r2SCAN gives the (103) face of Ag₂GaAlTe₄ in I4̄2m a surface energy per unit area of 0.34 J/m^2.